Computed values

Within DFT (PBEsol), Nb2VSi2 (P4/mbm) is found to have an E_form of -0.67 eV/atom.